{"compound": "a free-standing (010) film of 6 cation layers cut from monoclinic (P21/c) Hf0.5Zr0.5O2", "system": "Hf and Zr in alternate planes, at +3% biaxial strain, bare", "method": "r2SCAN+rVV10", "remark": "not checked against measurements", "in-plane surface stress τ in the direction of the 5.26 Å cell vector (positive in tension) [N/m]": 2.70, "absolute in-plane shear surface stress parallel to the 5.26 Å cell edge [N/m]": 0.21}